Simulation summary

r2SCAN+rVV10 with PBEsol's Born charges and ε∞ gives a (110)-oriented SrTiO$_3$/CaTiO$_3$ perovskite superlattice (1 and 3 cation planes in turn, stress-free, space group Pcc2, pseudocubic axes a ≤ b, single domain at 0 K and fixed strain) (remark: this method missed its lab check; the cell is polar, so this may be a frozen ferroelectric's response; omits the quantum motion that keeps real SrTiO3 non-polar) a mean static relative permittivity of 127, an ε$_⊥$(ω = 0) normal to the layers of 164, an a-axis static dielectric constant of 166, a static relative permittivity along the b axis of 166 and a static relative permittivity along the c axis of 49.6.

LDA gives t-phase Hf$_{0.5}$Zr$_{0.5}$O$_2$ (space group P42/nmc) with 6.25 cation% Ba and 6.25 cation% W (σ = 0, single SQS configuration, Hf$_{14}$Zr$_{14}$Ba$_2$W$_2$O$_{64}$) (remark: the same calculation in r2SCAN+rVV10 missed its lab check; the tetragonal cell is distorted, and is tetragonal only on average) a mean static dielectric constant at fixed strain of 36.5, a minimum principal static dielectric constant (clamped, constant strain) of 25.4, an intermediate principal value of the clamped static dielectric tensor of 40.1 and a maximum principal static dielectric constant, strain-clamped of 44.1.

r²SCAN gives Sn-doped t-HfO$_2$ (P42/nmc, 6.25% Sn on cation sites) (in-plane lattice fixed to the polar phase's (001) plane at 0% biaxial strain, most stable orientation of this phase, one Hf$_{30}$Sn$_2$O$_{64}$ special quasirandom structure) (remark: the same calculation in r2SCAN+rVV10 missed its lab check; the tetragonal cell is distorted, and is tetragonal only on average) a mean static dielectric constant at fixed strain of 38.0, an out-of-plane static permittivity at fixed strain, fourfold axis in plane of 51.9, a minimum principal static dielectric constant (clamped, constant strain) of 17.2, an intermediate principal value of the clamped static dielectric tensor of 44.9 and a maximum principal static dielectric constant, strain-clamped of 52.0.

GGA-PBEsol gives the P21/c monoclinic phase of Hf$_{0.5}$Zr$_{0.5}$O$_2$ with Ga dopants on 6.25% of cation sites and P co-dopants on 6.25% (σ = 0, single SQS configuration, Hf$_{14}$Zr$_{14}$Ga$_2$P$_2$O$_{64}$) a mean static dielectric constant at fixed strain of 19.9, a minimum principal static dielectric constant (clamped, constant strain) of 16.8, an intermediate principal value of the clamped static dielectric tensor of 20.5 and a maximum principal static dielectric constant, strain-clamped of 22.3.